Computed values

At the r2SCAN meta-GGA level, rhombohedral LaCuZn2 (R3m, #160) (keeping the LaPtZn2 lattice) shows a ρλ perpendicular to the c-axis of 13.42 10⁻¹⁶ Ω m² and a ρλ along the c-axis of 22.18 10⁻¹⁶ Ω m².
At the DFT (PBEsol) level, trigonal TaNbMo4 (P-3m1, #164) shows a ρλ perpendicular to the c-axis of 7.290 10⁻¹⁶ Ω m², a ρλ along the c-axis of 6.824 10⁻¹⁶ Ω m², a VRH Poisson's ratio of 0.322, a longitudinal wave velocity of the polycrystalline aggregate of 5.837 km/s, an isotropic aggregate VS of 2.991 km/s and a Debye characteristic temperature from elastic data of 396.1 K.
At the DFT (PBEsol) level, tetragonal Pt2CuAl (P4/mmm, #123) shows a ρλ perpendicular to the c-axis of 24.39 10⁻¹⁶ Ω m² and a ρλ along the c-axis of 16.51 10⁻¹⁶ Ω m².
At the MS-B86bl level, alpha-tantalum metal (under biaxial strain of -0.5% in the (111) plane) shows a ρλ perpendicular to the c-axis of 4.135 10⁻¹⁶ Ω m², a ρλ along the c-axis of 4.105 10⁻¹⁶ Ω m², a total energy per atom referenced to zero strain of 0.771 meV per atom and an average of the two in-plane principal stresses (tension taken as positive) of -1.385 GPa.
At the DFT (PBEsol) level, tetragonal HfAs (P4/nmm, #129) shows a ρλ perpendicular to the c-axis of 9.953 10⁻¹⁶ Ω m² and a ρλ along the c-axis of 24.51 10⁻¹⁶ Ω m².
At the r2SCAN meta-GGA level, tetragonal Ti3Sn (P4/mmm, #123) shows a ρλ perpendicular to the c-axis of 16.77 10⁻¹⁶ Ω m² and a ρλ along the c-axis of 16.44 10⁻¹⁶ Ω m².
According to r2SCAN meta-GGA, tetragonal Zr2Mg (I4/mmm, #139) (keeping the Zr2Cd lattice) has a ρλ perpendicular to the c-axis of 11.54 10⁻¹⁶ Ω m².
At the r2SCAN meta-GGA level, hexagonal HfAuZn (P-6m2, #187) shows a ρλ perpendicular to the c-axis of 16.80 10⁻¹⁶ Ω m² and a ρλ along the c-axis of 5.201 10⁻¹⁶ Ω m².